Within DFT-r2SCAN, TiMnPt6 (space group P63/mmc) is found to have a mean Bader charge (Ti) of 1.69 e, a mean Bader charge (Mn) of 1.13 e and a mean Bader charge (Pt) of -0.47 e. Tl4AtBr3 (space group Cmmm, #65) was studied in r2SCAN+rVV10, where its mean Bader charge (Tl) equals 0.63 e, its mean Bader charge (At) equals -0.50 e and its mean Bader charge (Br) equals -0.68 e. Within DFT-r2SCAN, Nb4FeGe (space group P4/mcc, #124) is found to have a mean Bader charge (Nb) of 0.59 e, a mean Bader charge (Fe) of -1.18 e and a mean Bader charge (Ge) of -1.18 e. Within r2SCAN+rVV10, C10H10F2O6 (space group P-1, #2) is found to have a mean Bader charge (C) of 0.70 e, a mean Bader charge (H) of 0.13 e, a mean Bader charge (O) of -1.16 e and a mean Bader charge (F) of -0.67 e.